Computed values

Task: estimate the DFT-r2SCAN result for an H atom (of a hydroxyl; nearest O at 0.972 and 2.41 Å; its O has Zn at 2.08 Å (which has 4 O), In at 2.17 Å (6 O), Zn at 2.21 Å (6 O)) at interstitial H (charge +1; as a hydroxyl; nearest metals Zn at 2.5 Å, In at 2.6 Å, Zn at 2.7 Å, Ga at 2.9 Å and Zn at 2.9 Å) in a-InGaZnO (In:Ga:Zn = 2:1:1) (remark: such values missed their lab check, which had only other elements; a learned potential made the glass; includes a lasting rearrangement of the glass).
Answer: C_Q(²H) 0.282 MHz and η (EFG) 0.05

Q: What does DFT-r2SCAN give for the substitutional Co-Cl pair (both on Cu sites) in cubic copper (#225) (108-site supercell, 2.37 Å apart, on lattice sites 2.53 Å apart, sharing 4 host neighbours)?
A: The shortest Cl-Cu interatomic distance is 2.52 Å and the displacement of Cl from the ideal lattice site is 0.22 Å.

Q: What does rev-vdW-DF2 give for the band of the symmetric C-H stretch of CH3 bonded to N (4 modes per cell) at the reacting site after the step Ti(NMe2)4 → Ti(NMe2)3* + NMe2* on clean Ru(0001) (1.0 nm² cell) (remark: such values missed their lab check in r2SCAN+rVV10; the product may have lower forms)?
A: The harmonic band position averaged over modes with intensities as weights is 2833 cm-1.

Task: estimate the r²SCAN + one-dimensional multiphonon theory with HSE06 coupling result for a Ni substitutional on Hf in hafnon (hafnium silicate) (net spin 2 μB at charge -2 and 1 μB at charge -3) (remark: the carrier changes its orbital on the way; a real capture probably passes through an excited state; from an extrapolated curve; the repulsion is overstated; such values missed their lab check badly, and real capture can be far faster).
Answer: electron trapping cross-section at 300 K, direct multiphonon mechanism, trap charge -2 before capture 2e-24 cm²